* monoclinic Bi2Ni (space group C2/m): r²SCAN+rVV10 DOS at the Fermi level (SOC included) 0.46 per eV per atom